DFT results

HSE12 run on Rb3TaSe2Po2 [Fmm2], (110) surface, 21.2 Å film finished: calculated E_gap = 2.4 eV
HSE06 run on BaCu2S2 [Pnma], (001) surface, 5.1 Å film finished: calculated E_gap = 1.8 eV [expt.: bulk BaCu2S2 (α, Pnma): band gap = 2.3 eV]